Computed values

Formula & Case & Theory & Remark & Result \\
\hline
H2O(ads) → OH(ads) + H(ads) on the Rh(100) surface & - & RPBE//rev-vdW-DF2 & not checked against measurements & reaction energy relative to isolated adsorbed species, without coadsorbate interactions -0.12 eV \\
amorphous SiO2 with 4.1 OH per nm² & reaction O-H* + MgCp2 → O-Mg(C5H5)* + CpH (first ligand exchange), 1.45 nm² cell & RPBE//r2SCAN+rVV10 & not checked against measurements; one patch of a glass that a learned potential made; the reference surface relaxed to a lower form & ΔE_rxn (separated reactants → separated products) -0.36 eV; reaction energy from separated reactants to separated products at the most favorable site found -0.32 eV; energy of reaction with all products still adsorbed, relative to the isolated reactants -0.32 eV; gaseous product desorption energy -0.04 eV \\
dissociation of adsorbed SiH3OC(CH3)(CHC(CH3)(O)) into acac* and SiH3* on Ru(10-11) & acac: acetylacetonate & r2SCAN+rVV10//rev-vdW-DF2 & not checked against measurements; a lower, chelated state may have been missed & reaction energy relative to isolated adsorbed species, without coadsorbate interactions -4.15 eV \\
the reaction HfH(cyclo[CCHCHCHCH])CpCl* → HfH(cyclo[CCHCHCHCH])(Cp)* + Cl* on Hf/N-terminated HfN(100) & - & optB88-vdW//rev-vdW-DF2 & this method puts whole depositions too far uphill & reaction energy relative to isolated adsorbed species, without coadsorbate interactions 0.11 eV \\
Si(100)-(2×1), with one Cl on each dimer atom & etch step (*Si)GeCl3 + *Si-Cl → *Si-*Si + GeCl4(g), where the two that stay were already bonded before the step (GeCl4 leaving, with a neighbour's Cl; once the site has reacted with 2 Cl2; Ge in place of the reacting Si atom), 1.18 nm² cell & rev-vdW-DF2//r2SCAN+rVV10 & not checked against measurements; includes the strain of a crowded layer; the atom is taken from another neighbour than the equation's & ΔE of reaction to fully separated products, at the best site located -0.32 eV \\
Si0.5Ge0.5(100), with OH on each dimer's Si and H on its Ge, on alternate sides of the row & etch step (*GeH)(*Si)2Si(OH) + HF(g) + H2O(g) → (*GeH)(*Si)SiF(OH) + *SiH + H2O(g) (HF breaking the Si-Si back bond, with H2O as the proton's relay), at the Si that starts bonded to O at 1.66, Si at 2.35, Si at 2.36 and Ge at 2.47 Å, whose 2.35 Å bond breaks, 1.22 nm² cell & HSE06-D3(BJ)//r2SCAN+rVV10 with a ωB97M-V cluster correction & not checked against measurements; one random arrangement of the alloy; other bonds change too & ΔE (separated reactants → separated products) -0.84 eV; reaction energy ΔE_r (free reactants to adsorbed products, desorption excluded) -1.30 eV \\
the reaction H2O* + F* → HF* + OH* on Ir(100) & - & r2SCAN+rVV10//rev-vdW-DF2 & not checked against measurements & reaction energy relative to isolated adsorbed species, without coadsorbate interactions 0.14 eV \\
elementary step Me-amd* + O* → CH3NC(CH3)NCH2* + OH* on the Cu(111) surface & Me-amd: N,N'-dimethylacetamidinate & optB88-vdW//rev-vdW-DF2 & not checked against measurements & reaction energy relative to isolated adsorbed species, without coadsorbate interactions 0.12 eV \\
ZnSnO3 (amorphous) & reaction Zn-O + HCl → Zn-Cl + H-O of one molecule with one Zn-O bond, at one 2 Å bond picked for a low transition state and for a low product, with the attacked Zn bonded to 4 O, and the leaving O to 1 Zn and 2 Sn at angles of 102° and 117° to the bond & r2SCAN+rVV10 & this method missed its lab check on reaction energies; a learned potential made the glass; other bonds change too; the search is unsure in glasses with a metal; the molecule falls apart with no barrier; includes a lasting rearrangement of the glass & Δ_rE relative to the infinitely separated molecule and glass, negative if exoergic -0.62 eV \\
(0001) surface of titanium carrying 0.8 Br per nm² on the terrace & etch step *TiBr + *Br → TiBr2(g) (the Ti is an adatom, and takes Br from the terrace), surface area of 1.19 nm² per cell & RPBE//r2SCAN+rVV10 & not checked against measurements; its electronic state is in doubt; other bonds change too; r2SCAN+rVV10's magnetism here may be an artefact; the open-shell product is less sure & reaction energy to the separated products 3.70 eV; E_des of the gaseous product 3.68 eV; negative of the adsorption energy of the gaseous product in its most stable adsorbed form found 3.76 eV \\
CH3C(O)CHCCH2* → CH2CCHC(CH2)O* + H* on Al/Ru-terminated RuAl(110) & - & rev-vdW-DF2 & not checked against measurements & reaction energy relative to isolated adsorbed species, without coadsorbate interactions -0.12 eV \\
the reaction Al(CH3CH(CH2)CH3)2(iPr-amd)* → Al(CH3CH(CH2)CH3)(iPr-amd)* + CH3CH(CH2)CH3* on Al-terminated Ni2Al3(10-11) & iPr-amd: N,N'-diisopropylacetamidinate & r2SCAN+rVV10//rev-vdW-DF2 & this method puts whole depositions too far uphill & reaction energy relative to isolated adsorbed species, without coadsorbate interactions -1.29 eV \\
dissociation of COH* into CO* and H* on the Si-terminated HfSi(210) surface (lattice parameters b < c < a) & - & r2SCAN+rVV10//rev-vdW-DF2 & not checked against measurements & reaction energy relative to isolated adsorbed species, without coadsorbate interactions -0.73 eV \\
bond scission in adsorbed HCO yielding CH* + O* on the Si/Ti-terminated (131) plane of the C54 polymorph of TiSi2 (Miller indices for a < b < c) & - & rev-vdW-DF2 & not checked against measurements & reaction energy relative to isolated adsorbed species, without coadsorbate interactions -1.51 eV \\
a-Si:H with 10 at.% H (H12Si108 model) & reaction Si-H + HCl → Si-Cl + H2 of one molecule with one Si-H bond, at one typical 1.49 Å bond, attacked Si bonded to 2 H and 2 Si, leaving H bonded to 1 Si & rev-vdW-DF2 on r2SCAN+rVV10 geometries & the same calculation in r2SCAN+rVV10 missed its lab check on reaction energies; a learned potential made the glass; some cells of the glass have a lower form & net reaction energy (zero at infinitely separated molecule and glass, byproduct evolved as free gas, exothermic negative) -0.27 eV \\
CHC* → C2* + H* step on a η2-CuAl(001) slab with Al/Cu termination, Miller indices referred to axes b < c < a & - & optB88-vdW//rev-vdW-DF2 & not checked against measurements & reaction energy relative to isolated adsorbed species, without coadsorbate interactions 0.25 eV \\
Al(C2H5)Cl2* → Al(C2H5)Cl* + Cl*, Al/Cu-terminated θ-CuAl2(101) & - & r2SCAN+rVV10//rev-vdW-DF2 & this method puts whole depositions too far uphill & reaction energy relative to isolated adsorbed species, without coadsorbate interactions 0.02 eV \\
amorphous Si46N32C26H28 (SiCN:H, [H] = 21 at.%) & reaction Si-N + H2 → Si-H + H-N of one molecule with one Si-N bond, a single 1.74 Å bond taken as typical, Si under attack has 2 Si–N and 2 Si–C bonds, leaving N bridges 3 Si with angles of 90° and 129° to the attacked bond & PBE0-D3(BJ) on r2SCAN+rVV10 geometries & the same calculation in r2SCAN+rVV10 missed its lab check on reaction energies; the glass is a bond-switching model; other bonds change too; this glass's gap and easiest reactions may be those of defects; the attacked bond doesn't fully break & Δ_rE relative to the infinitely separated molecule and glass, negative if exoergic 1.35 eV \\
reaction Ni(iPr-amd)* → Ni(CH3CH(CH2)NC(CH3)NCH(CH3)CH3)* + H* on Ni/Si-terminated NiSi(010) (axes b < a < c) & iPr-amd: N,N'-diisopropylacetamidinate & optB88-vdW//rev-vdW-DF2 & this method puts whole depositions too far uphill & reaction energy relative to isolated adsorbed species, without coadsorbate interactions -0.56 eV \\
MoO2I2(ads) → MoO2I(ads) + I(ads) on tetragonal MoSi2(110) (Mo/Si termination) & - & optB88-vdW//rev-vdW-DF2 & this method puts whole depositions too far uphill & reaction energy relative to isolated adsorbed species, without coadsorbate interactions 0.07 eV \\
(10-10)-oriented AlN functionalized with a single NH2 at every surface Al site and a single H at every surface N site & reaction N-AlMeCl* + NH2 → N-AlMe(NH2)* + Cl (ligand's substitution by a radical; following N-H* + AlMe2Cl → N-AlMeCl* + CH4; the grafted Al is bonded to one N and one NH2 of the surface), in-plane supercell area of 0.93 nm² & HSE06-D3(BJ)//r2SCAN+rVV10 & not checked against measurements & ΔE_rxn (separated reactants → separated products) 0.81 eV; energy of reaction with all products still adsorbed, relative to the isolated reactants -0.47 eV; gaseous product desorption energy 1.28 eV \\
H atom transfer from adsorbed CH2CNH to the Al-terminated NiAl(100) surface, leaving CH2CN* & - & r2SCAN+rVV10//rev-vdW-DF2 & not checked against measurements & reaction energy relative to isolated adsorbed species, without coadsorbate interactions -0.20 eV \\
SiH2I2* → SiHI2* + H* on NbSi2(10-12), Si-terminated, 7.8 CH3 nm⁻² precoverage & in-plane cell area 1.53 nm² & r2SCAN+rVV10//rev-vdW-DF2 & not checked against measurements; the surface itself rearranges; an adsorbed state may be short-lived; it may split as it lands; the layer rearranges into a higher form than its reference, and a lower one may exist; an adsorbate has partly split; may include a further rebuilding of the surface & reaction energy relative to isolated adsorbed species, without coadsorbate interactions -0.53 eV \\
a-Si3N4 with 4.3 NH2/nm² and 4.3 NH/nm² & etch step (*N)2(*NH)Si(NH2) + HF(g) → (*N)(*NH)SiF(NH2) + *NH (HF breaking the Si-N back bond (to *N), with a neighbouring group of the surface as the proton's relay), Si center with Si-N distances of 1.71, 1.71, 1.81 and 1.85 Å before reaction, 1.85 Å bond cleaved, 1.16 nm² simulation cell & r2SCAN+rVV10 & not checked against measurements; one patch of a glass that a learned potential made; one site of one small amorphous model; the surface is metastable, as it has a lower form & net energy change from non-interacting reactants to product at the preferred site among those tested -2.32 eV \\